Calculated properties

[DFT (PBE)] monoclinic ordered Ga₀.₂₅Al₀.₇₅N in Cm, monoclinic, neutral nitrogen vacancy defect (site 6 of 8), supercell of 32 atoms: average nearest-neighbor outward relaxation at the defect site = -0.040 angstrom, largest displacement of a host atom = 0.123 angstrom